Simulation summary

compound & symmetry & case & theory & remark & specific surface energy [J/m^2] \\
\hline
CaCu2Al & R3m & (11-20) surface, 8.3 Å film & SevenNet-0 (machine-learned potential) & - & 0.9 \\
Ta$_{2}$W (001) & No. 139 & 9.8 Å thin film & PET-OMat-S (machine-learned potential) & - & 2.7 \\
B2 ScPt (110) & - & 11.5 Å thin film & PBEsol & - & 1.3 \\
O3-NaTiS2 & R-3m & (11-20) surface, 3.5 Å film & HSE06 & doubtful: it includes the strain energy of another functional's geometry & 0.4 \\
ScPt$_{2}$Zn (100) & No. 119 & 7.6 Å thin film & HSEsol & doubtful: it includes the strain energy of another functional's geometry & 2.0 \\
Ag8In2Sn & C2/m & (110) surface, 8.1 Å film & PBEsol & - & 1.0 \\
TaSn (001) & No. 198 & 8.1 Å thin film & HSE06 & doubtful: it includes the strain energy of another functional's geometry & 1.5 \\
Co3Pt & I4/mmm & (100) surface, 7.2 Å film & r2SCAN & doubtful: it includes the strain energy of another functional's geometry & 2.2 \\
SrTiSn$_{3}$ (11$\bar{2}$0) & No. 194 & 6.9 Å thin film & PBEsol & - & 1.0 \\
ScPd$_{7}$As$_{2}$ (100) & No. 139 & 4.0 Å thin film & HSE06 & doubtful: it includes the strain energy of another functional's geometry & 1.2 \\
ScSeS (100) & No. 4 & 3.7 Å thin film & r2SCAN+D3(BJ)-ATM & doubtful: it includes the strain energy of another functional's geometry & 0.6 \\
BaNi$_{2}$Si (100) & No. 59 & 8.0 Å thin film & HSE06 & doubtful: it includes the strain energy of another functional's geometry & 1.1 \\
MnTiF$_{6}$ (001) & No. 225 & 11.9 Å thin film & HSE06 & - & 0.3 \\
Sn$_{4}$PSe$_{3}$ (100) & No. 139 & 11.6 Å thin film & r2SCAN & - & 0.2 \\
LaRh$_{4}$Sn$_{6}$ (001) & No. 121 & 14.4 Å thin film & rVV10 & doubtful: it includes the strain energy of another functional's geometry & 1.0 \\
Fe4Ni & R-3m & (10-11) surface, 8.4 Å film & r2SCAN+rVV10 & doubtful: it includes the strain energy of another functional's geometry & 2.7 \\
LiLuTe$_{2}$ (11$\bar{2}$0) & No. 166 & 10.5 Å thin film & HSE06 & - & 0.6 \\
ScHf$_{2}$Si$_{2}$ (100) & No. 127 & 10.5 Å thin film & r2SCAN & - & 2.2 \\
Nb$_{5}$Ni (010) & No. 65 & 13.2 Å thin film & HSE06 & doubtful: it includes the strain energy of another functional's geometry & 2.6 \\
Ni5Ga2Si & I4/mmm & (100) surface, 7.3 Å film & HSE06 & doubtful: it includes the strain energy of another functional's geometry & 1.6 \\
Mn$_{4}$AuC$_{2}$As (11$\bar{2}$0) & No. 187 & 5.9 Å thin film & MACE-MPA-0 (machine-learned potential) & - & 1.5 \\
SrMg$_{2}$As$_{2}$ (11$\bar{2}$0) & No. 164 & 13.2 Å thin film & vdW-DF-cx & doubtful: it includes the strain energy of another functional's geometry & 1.0 \\
Zr$_{4}$InGeN$_{2}$ (11$\bar{2}$0) & No. 187 & 6.5 Å thin film & MACE-MPA-0 (machine-learned potential) & - & 1.5 \\
TlCdCrCl6 & P312 & (11-20) surface, 13.0 Å film & HSE06 & - & 0.2 \\